Calculated properties

tungsten at the (11-23)[1-100] symmetric tilt grain boundary in hcp ruthenium, solute on the Ru site 1.2 Å away from the interface plane, boundary area of 0.83 nm² per solute atom
functional: r2SCAN
remark: this method missed its lab check
E_seg relative to a substitutional site in bulk Ru (negative if bound): -0.16 eV